amorphous SiO$_{2}$ with 4.1 OH/nm², reaction [C4H12NSi]* + Ru(C6H6)(chd) → [C4H12NSi]Ru(C6H6)* + chd (Ru(C6H6)(chd) = (benzene)(1,3-cyclohexadiene)ruthenium) at a full inhibitor layer of bis(dimethylamino)dimethylsilane (bound by SiMe2(NMe2)2 + H* → SiC4H12N* + C2H7N; 2.1 per nm²), 10 Pa gas pressure, 1.45 nm² cell by transition-state theory on r²SCAN+rVV10 (remark: not checked against measurements; from a constrained structure, not a true saddle; one patch of a glass that a learned potential made; the separated products may be too high; the slab has a lower form; the true top may be higher; with estimated vibrations) → log10 of the net turnover frequency in s⁻¹ at 150 °C, neglecting competing reactions -31.8, log10 of the net turnover frequency in s⁻¹ at 250 °C, neglecting competing reactions -26.0, log10 of the net turnover frequency in s⁻¹ at 350 °C, neglecting competing reactions -22.1